Simulation summary

With r²SCAN, we obtain for LaUBe26 in F432 an absolute local spin moment on U including SOC of 2.04 μ_B and a total spin magnetization with SOC of 2.48 μB per formula unit. Calculations on Mg2Pt2ZnSi in Ibam with r²SCAN yield an average Bader volume of Mg of 6.5 Å3, an average Bader volume of Pt of 32.3 Å3, an average Bader volume of Zn of 13.0 Å3 and an average Bader volume of Si of 9.6 Å3. Calculations on Rh2FeNp in No. 123 with r²SCAN yield an occupation n_6d per Np atom of 3.0, a normalized first moment of the occupied Np 6d projected density of states about EF of -3.30 eV, an occupation n_5f per Np atom of 4.0, a normalized first moment of the occupied Np 5f projected density of states about EF of -1.33 eV, an occupation n_3d per Fe atom of 6.5 and a normalized first moment of the occupied Fe 3d projected density of states about EF of -3.24 eV. Calculations on VBr2Cl in No. 63 with HSE06 yield a magnitude of the largest V magnetic moment within atomic spheres of 1.74 μ_B. With r²SCAN, we obtain for EuAl2S4 (europium thioaluminate) in No. 66 a saturation magnetisation μ_0M_s of 0.50 T. With r²SCAN + spin-orbit coupling, we obtain for ZrCoRhAl in F-43m a magnetocrystalline anisotropy constant of -0.90 MJ/m³ and a MCA energy of -0.34 meV per magnetic atom. With r²SCAN, we obtain for Ru3TaSc2 in No. 65 an ωp of 5.24 eV, an RMS Fermi velocity of 7.85 ×10⁵ m/s, a ρ0λ product of 14.4 ×10⁻¹⁶ Ω m², a minimum plasma energy ħω_p of 4.65 eV, a maximum plasma frequency of 5.75 eV and a resistivity–mean free path product along the best axis of 11.7 ×10⁻¹⁶ Ω m². Calculations on Bi2CeK3Te6 in No. 12 with r²SCAN+rVV10 yield a spacing between the uppermost valence band and the next one of like spin of 0.96 eV and an E_VBM − E_VBM(opposite spin) of 0.96 eV.